r²SCAN gives Sn$_{5}$Ge$_{2}$Pb$_{3}$ in No. 160 a volume of 34.8 Å³/atom.
RPA@r2SCAN gives Ga in No. 225 an energy relative to the Pa-3 structure of -34.45 meV/atom.
RPA@r2SCAN predicts that PdAgGa2 in P4/mmm has a formation energy of -0.25 eV/atom.
SevenNet-l3i5 (machine-learned potential) predicts that AgAu$_{6}$In$_{2}$ in No. 12 has a volume of 19.0 Å³/atom.